CaPb4Se3S2 (space group Cm) / r²SCAN+rVV10+SOC / V/N 27.2 Å³/atom
Hf2PtS6 (space group P-3m1), +2% uniaxial strain along [11-20] / r²SCAN+D3(BJ) / lowest optical phonon frequency at Γ (imaginary shown as negative) 21.16 cm⁻¹
NbAuAl intermetallic (space group P-6m2) / DFT-LDA / average DOS within approximately ±0.2 eV of the Fermi level 0.639 states/eV per atom / average Fermi velocity 2.900 10⁵ m/s
MoRu3 intermetallic (space group P63/mmc), on the lattice of MoCo3 / optB86b-vdW / average DOS within approximately ±0.2 eV of the Fermi level 0.756 states/eV per atom